(001) SnHfO₄ surface (P2₁/c, #14), d_slab = 5.3 Å; DFT-r2SCAN; surface energy per unit area 1.54 J/m^2
(100) SnCuNi₂ surface (Ama2, #40), d_slab = 6.4 Å; DFT-PBE; DOS within ~0.2 eV of E_F 0.667 states/eV per atom
(100) laurionite-type HPbOBr surface, d_slab = 7.3 Å; DFT-r2SCAN; computed min. direct gap 3.599 eV
Ga₂In₂AsSb₃ (P1, #1), Al-for-Ga substitution (AlGa) (next to 4 Sb), substitution level 1/8; WC (remark: doubtful: it includes the strain energy of another functional's geometry); energy of substitution -0.04 eV